First-principles data

crystal; space group; system; method; result
FeAlO₃; #12; -; a learned potential, on slabs that it relaxed and DFT didn't; "mean surface energy of the equilibrium shape, from slabs that a learned potential relaxed and DFT didn't 1.00 J/m²; share of the equilibrium shape on its main form of face, from slabs that a learned potential relaxed and DFT didn't 55 %; flatness of the equilibrium shape, from slabs that a learned potential relaxed and DFT didn't 1.19; elongation of the equilibrium shape, from slabs that a learned potential relaxed and DFT didn't 1.04; sphericity of the equilibrium shape, from slabs that a learned potential relaxed and DFT didn't 0.84"
NaLaO(SO₄); #14; -; r2SCAN; "density 4.30 g/cm³; energy above competing phases 40 meV/atom; cohesive energy 5.26 eV/atom"
pyrochlore lutetium pyrogermanate; #227; -; r2SCAN+rVV10; "shear modulus 133 GPa; Young's modulus 335 GPa"
ScHf₂Ti₆N₁₁; #2; -; r2SCAN; "density 6.35 g/cm³; energy above competing phases 61 meV/atom; cohesive energy 6.67 eV/atom; states at Fermi level 0.23 per eV per atom"
KW₃Te₃; #62; -; r2SCAN+rVV10; "density 8.25 g/cm³; energy above competing phases 29 meV/atom; cohesive energy 5.15 eV/atom; states at Fermi level 0.13 per eV per atom"
Na₇Mg₈CdOF₂₃(10-1) surface; #6; -; r2SCAN; surface energy 0.70 J/m²
Bi₃CuW₃TeO₁₆; #1; -; r2SCAN; energy of formation -1.76 eV per atom
HfTiSi3Se; Cmcm; -; r2SCAN; energy of formation -0.82 eV per atom
YFe₂O₅; #14; element: O, u: Fe 1.5; r2SCAN+U with 1.5 eV on Fe; energy of a vacancy of O in a face 0.85 eV
Ti₇C₆(-125) surface; #2; -; r2SCAN; surface energy 1.97 J/m²
Zr₂VAl₃; #123; -; r2SCAN; energy of formation -0.38 eV per atom
Ni₅Al₄Ge₂(0001) surface; #164; slab: large; r2SCAN; adsorption energy of Cl by r2SCAN -0.40 eV
Sr₂LaCuNi₂Mo₂O₁₂; #4; -; r2SCAN+U; "density 5.90 g/cm³; energy above competing phases 119 meV/atom"
LaAl₃C₃; #62; -; r2SCAN; volume 13.4 Å³ per atom
PtGeS; #198; -; HSE06; "calculated least direct gap 1.94 eV; calculated band gap with spin-orbit coupling 1.55 eV"
bixbyite Al2O3; Ia-3; -; DD-r2SCANH; excess of the least direct gap over the band gap by DD-r2SCANH 0.03 eV